Calculated properties

wurtzite GaN [P63mc], Al on Ga's site next to a vacancy of Ga, charge -1, spin 1, about C1 symmetry, nucleus: Ga with 4 N at 1.92 to 1.96 Å, 1.92 Å from the atom with the most spin, the 3rd highest in isotropic coupling's size of 3 such by r2SCAN on HSE06 geometries (remark: the isotropic part lacks core polarization; in a test radical the isotropic part was over 25% off the all-electron value) -> gallium-69 contact hyperfine constant -49.3 MHz, dipolar hyperfine coupling T(⁶⁹Ga) (A∥ = A_iso + 2T) 0.64 MHz